When intermetallic TaRh2Al3 [No. 123] is calculated with PET-MAD-S 1.6 (machine-learned potential), the elastic constant C44 is 124.2 GPa, the Poisson's ratio (Hill average) is 0.252, the longitudinal speed of sound in a polycrystal is 5.801 km/s, the transverse speed of sound in a polycrystal is 3.342 km/s and the elastic Debye temperature is 454.8 K. We ran MACE-MPA-0 (machine-learned potential) on Al7N2P4As [No. 160] and found that its elastic constant C44 is 35.22 GPa, its Poisson's ratio (Hill average) is 0.331, its Vickers hardness (empirical estimate) is 5.641 GPa, its longitudinal speed of sound in a polycrystal is 7.354 km/s, its transverse speed of sound in a polycrystal is 3.693 km/s and its elastic Debye temperature is 470.5 K.